## In₇GaP₆As₂ (Pm, #6), neutral As-on-P antisite defect (As_P) (site 1 of 6), 32-atom supercell, elemental reference states
HSE06 results
remark: doubtful: it includes the strain energy of another functional's geometry
defect formation energy: 0.03 eV

## Mo₁₂PtSi₃ (Pmmm, #47), neutral interstitial C atom (Cᵢ), 32-atom supercell, elemental reference states
r2SCAN results
defect formation energy: 2.96 eV

## GaAl₂As₃ (Pm, #6), neutral Al-on-As antisite defect (Al_As) (site 6 of 6), 24-atom supercell, elemental reference states
r2SCAN results
remark: doubtful
defect formation energy: 3.55 eV

## Mg₂Ir₂Si (P4/mbm, #127), neutral Mg vacancy (V_Mg), 40-atom supercell, elemental reference states
PBEsol results
defect formation energy: 1.69 eV

## Cd2BiAsO6 (Cmc21), neutral H interstitial, 40-atom cell, from the pure elements
HSE06 results
remark: doubtful: it includes the strain energy of another functional's geometry
defect formation energy: 1.43 eV

## Y₂Zn₄GaAl₃ (P4̄m2, #115), neutral Y interstitial (Yᵢ), 30-atom supercell, elemental reference states
PET-MAD-S 1.6 (machine-learned potential) results
defect formation energy: 3.49 eV

## NaSrCuF₆ (P312, #149), neutral F vacancy (V_F), 27-atom supercell, elemental reference states
HSE06 results
remark: doubtful: it includes the strain energy of another functional's geometry
defect formation energy: 1.73 eV

## Hf₆TiN₇ (R3̄, #148), neutral Hf vacancy (V_Hf), 28-atom supercell, elemental reference states
PBEsol results
remark: doubtful
defect formation energy: 2.17 eV

## RhPt₃Al₄ (R3, #146), neutral Rh vacancy (V_Rh), 32-atom supercell, elemental reference states
r2SCAN results
defect formation energy: 1.70 eV

## alpha-UO₃ (P3̄m1, #164), neutral U vacancy (V_U), in the oxygen-rich limit, using a cell of 36 atoms
r2SCAN results
remark: doubtful: it includes the strain energy of another functional's geometry
defect formation energy: 8.31 eV

## CaRhCoP₂ (I4̄m2, #119), neutral P-on-Rh antisite defect (P_Rh), 25-atom supercell, elemental reference states
PBEsol results
defect formation energy: 2.73 eV

## Ca₂RhPt₃ (R3̄m, #166), neutral Pt vacancy (V_Pt), 24-atom supercell, elemental reference states
LDA results
remark: doubtful: it includes the strain energy of another functional's geometry
defect formation energy: 2.97 eV